Calculated properties

monoclinic HfO2 [P21/c], F on O's site next to interstitial H, on the O site with 3 Hf neighbours at a mean 2.08 Å, net spin 0 μB at charge +2 and 1 μB at charge +1 / DD-r2SCAN (remark: one charge is never the lowest (negative U); the pair isn't bound at some charges; such values missed their lab check) / vertical photoionization energy (electron release from charge +1) 1.87 eV